Computed values

PtCoO2 (space group R-3m) | SCAN (remark: doubtful) | density of states within about 0.2 eV of the Fermi energy: 0.137 states/eV per atom
TiWCN (space group P3m1, trigonal), -3% uniaxial strain along [0001], other dimensions held | DFT-PBE | density of states within about 0.2 eV of the Fermi energy: 0.415 states/eV per atom | mean Fermi velocity ⟨v<sub>F</sub>⟩: 2.395 10⁵ m/s | spin polarisation of the electronic states near the Fermi level: -0.02 % | maximum site-projected spin moment: 0.331 μ_B
rutile niobium(IV) oxide | DFT-PBEsol | density of states within about 0.2 eV of the Fermi energy: 0.503 states/eV per atom
KLaCd<sub>2</sub>O<sub>4</sub> (space group P4/mmm, tetragonal), +0.5% uniaxial strain along [100] | DFT-PBEsol | density of states within about 0.2 eV of the Fermi energy: 0.096 states/eV per atom | E<sub>strain</sub>: 0.116 meV per atom | uniaxial stress (tension positive): 0.564 GPa
Si<sub>3</sub>CGe<sub>2</sub> (space group Imm2, orthorhombic), +1.5% biaxial strain in the (001) plane | DFT-PBE | density of states within about 0.2 eV of the Fermi energy: 0.075 states/eV per atom
WTaTe<sub>4</sub> (space group P-6m2, hexagonal), +3% biaxial strain in the (0001) plane, other dimensions held | rev-vdW-DF2 | density of states within about 0.2 eV of the Fermi energy: 0.523 states/eV per atom | E<sub>strain</sub>: 20.58 meV per atom | mean biaxial stress (tension positive): 4.027 GPa
Ni<sub>2</sub>Pd<sub>2</sub>GeSi<sub>3</sub> (space group Pm, monoclinic) | LAK | density of states within about 0.2 eV of the Fermi energy: 0.272 states/eV per atom
antiperovskite Cr3GaN (space group Pm-3m) | RPBE | density of states within about 0.2 eV of the Fermi energy: 1.066 states/eV per atom
Mo2Pt3Pd (space group Pmm2), +2% biaxial strain in the (001) plane, other dimensions held | DFT-PBE | density of states within about 0.2 eV of the Fermi energy: 0.659 states/eV per atom
Mo₂ReS₅Se, 2D sheet, under an in-plane biaxial strain of +0.8% | DFT (LDA) (remark: doubtful) | density of states within about 0.2 eV of the Fermi energy: 0.389 states/eV per atom
hafnium mononitride (HfN) (space group P6<sub>3</sub>mc, hexagonal) | TPSS | density of states within about 0.2 eV of the Fermi energy: 0.706 states/eV per atom | mean Fermi velocity ⟨v<sub>F</sub>⟩: 3.741 10⁵ m/s
titanium(IV) selenide (TiSe<sub>2</sub>) (space group P4<sub>2</sub>/nmc, tetragonal) | GFN1-xTB (tight binding) (remark: doubtful) | density of states within about 0.2 eV of the Fermi energy: 1.918 states/eV per atom
In2Ga2SbBi3 (space group Pm) | optB88-vdW (remark: doubtful) | density of states within about 0.2 eV of the Fermi energy: 0.283 states/eV per atom
HfTiSe<sub>2</sub>Te<sub>2</sub> (space group P3m1, trigonal), -1.5% biaxial strain in the (0001) plane, other dimensions held | r2SCAN+D3(BJ) | density of states within about 0.2 eV of the Fermi energy: 0.247 states/eV per atom | E<sub>strain</sub>: 4.805 meV per atom | mean biaxial stress (tension positive): -1.735 GPa
Ru<sub>2</sub>Si (space group P6<sub>3</sub>/mmc, hexagonal), at 6 GPa | DFT-PBEsol | density of states within about 0.2 eV of the Fermi energy: 1.281 states/eV per atom
B2 AuCd (space group Pm-3m, cubic) | DFT-PBEsol | density of states within about 0.2 eV of the Fermi energy: 0.242 states/eV per atom | mean Fermi velocity ⟨v<sub>F</sub>⟩: 15.17 10⁵ m/s
diamond-cubic germanium | DFT (LDA) | density of states within about 0.2 eV of the Fermi energy: 0.016 states/eV per atom | isotropic shear modulus μ (Hill approximation): 50.25 GPa | isotropic Young's modulus in the Voigt–Reuss–Hill (VRH) scheme: 122.7 GPa | elastic stiffness constant C<sub>11</sub>: 122.4 GPa | elastic stiffness constant C<sub>12</sub>: 48.45 GPa | elastic stiffness constant C<sub>44</sub>: 61.71 GPa [lab value: shear modulus 54.8 GPa, Young's modulus 128 GPa, C11 129 GPa (cubic, single crystal, 298 K), C12 48.3 GPa (single crystal, 298 K, adiabatic), C44 67.1 GPa (single crystal, 298 K)]
MoTiB<sub>2</sub> (space group I4<sub>1</sub>md, tetragonal) | DFT-PBE | density of states within about 0.2 eV of the Fermi energy: 0.242 states/eV per atom
mercuric telluride (HgTe) (space group Fm-3m, cubic), on the lattice of SrTe | DFT-PBE | density of states within about 0.2 eV of the Fermi energy: 0.853 states/eV per atom | mean Fermi velocity ⟨v<sub>F</sub>⟩: 5.550 10⁵ m/s
Ga3SbTe6 (space group R3m) | vdW-DF-cx | density of states within about 0.2 eV of the Fermi energy: 0.399 states/eV per atom
hexagonal argentous oxide (space group P-3m1, trigonal), +4.5% biaxial strain in the (0001) plane, other dimensions held | LAK | density of states within about 0.2 eV of the Fermi energy: 0.615 states/eV per atom | mean Fermi velocity ⟨v<sub>F</sub>⟩: 2.752 10⁵ m/s | E<sub>strain</sub>: 25.75 meV per atom | mean biaxial stress (tension positive): 5.210 GPa
YRh2Si2 (space group I4/mmm), at 2 GPa | DFT-PBEsol | density of states within about 0.2 eV of the Fermi energy: 0.417 states/eV per atom
BiSbN<sub>2</sub>Cl<sub>2</sub> (space group Cmmm, orthorhombic) | DFT-PBE (remark: doubtful) | density of states within about 0.2 eV of the Fermi energy: 0.280 states/eV per atom
dhcp cobalt metal (space group P6<sub>3</sub>/mmc, hexagonal) | DFT-PBEsol | density of states within about 0.2 eV of the Fermi energy: 0.899 states/eV per atom | mean Fermi velocity ⟨v<sub>F</sub>⟩: 3.250 10⁵ m/s | spin polarisation of the electronic states near the Fermi level: -65.09 % | maximum site-projected spin moment: 1.612 μ_B [lab value: Co (phase not stated): ordered moment 1.71 μB (for Co, net of 3d and 4s parts, neutron diffraction)]